Calculated properties

formula	space group	system	method	result	experiment
ordered BiSbSe$_{1.5}$Te$_{1.5}$	Cm	-	PBE+D3(BJ)	lattice parameter along the a axis 19.66 angstrom; unit cell dimension b 4.206 angstrom; lattice parameter c 7.283 angstrom; theoretical density 7.121 g cm⁻³; avg. NN distance r$_{NN}$ 2.922 angstrom; conventional unit cell angle β 97.13 °	-
Sn3Ge3N8	P-6	-	r²SCAN	lattice parameter along the a axis 8.443 angstrom; lattice parameter c 3.250 angstrom	-
ordered MnS$_{0.5}$Se$_{0.5}$	R$\bar{3}$m	-	GGA-PBEsol	lattice parameter along the a axis 3.653 angstrom; lattice parameter c 17.72 angstrom	-
Au1 Ge2 Zn1	Pmn2$_1$	-	GGA-PBE	lattice parameter along the a axis 4.016 angstrom; unit cell dimension b 6.538 angstrom; lattice parameter c 5.789 angstrom; theoretical density 8.905 g cm⁻³; avg. NN distance r$_{NN}$ 2.663 angstrom; smallest interatomic separation 2.601 angstrom	-
HfTaCN	P1	Mo substituting for Hf (site 2 of 3), 1 in 6	GGA-PBEsol	lattice parameter along the a axis 3.070 angstrom; unit cell dimension b 5.407 angstrom; lattice parameter c 8.128 angstrom; mean dopant-site bond length (CN = 6) 2.198 angstrom; volumetric strain based on volume per atom -1.626 %	-
zinc-blende AlP	-	-	GGA-PBEsol	lattice parameter along the a axis 5.477 angstrom	a = 5.46 Å (cubic)
Zr2Rh	I4/mcm	-	r²SCAN	lattice parameter along the a axis 6.489 angstrom; lattice parameter c 5.664 angstrom	a = 6.49, c = 5.605 Å (CuAl2 type, reacted at 1130 C)
ordered In$_{0.25}$Ga$_{0.75}$N	P3m1	point defect P$_\text{N}$ (site 1 of 4), on 1 of 16 sublattice sites	GGA-PBEsol	lattice parameter along the a axis 3.293 angstrom; lattice parameter c 10.90 angstrom; mean dopant-site bond length (CN = 4) 2.295 angstrom; volumetric strain based on volume per atom 3.714 %	-
ordered Sc$_{0.5}$Al$_{0.5}$N	C2/m	point defect Si$_\text{Al}$ (site 2 of 2), on 1 of 6 sublattice sites	GGA-PBE	lattice parameter along the a axis 15.89 angstrom; unit cell dimension b 3.038 angstrom; lattice parameter c 5.350 angstrom; mean dopant-site bond length (CN = 6) 2.067 angstrom; volumetric strain based on volume per atom 0.525 %	-
Rb	P1	-	GGA-PBE	lattice parameter along the a axis 8.310 angstrom; unit cell dimension b 8.310 angstrom; lattice parameter c 11.83 angstrom	-
ordered Hf$_{0.25}$Zr$_{0.25}$Ti$_{0.5}$O$_2$	P2	-	GGA-PBE	lattice parameter along the a axis 5.511 angstrom; unit cell dimension b 5.525 angstrom; lattice parameter c 5.821 angstrom	-
ordered Ga$_{0.75}$Al$_{0.25}$N	Pm	point defect Sn$_\text{Ga}$ (site 3 of 3), 8.33% Sn substitution	GGA-PBE	lattice parameter along the a axis 5.263 angstrom; unit cell dimension b 3.222 angstrom; lattice parameter c 5.578 angstrom; mean dopant-site bond length (CN = 4) 2.131 angstrom; volumetric strain based on volume per atom 3.040 %	-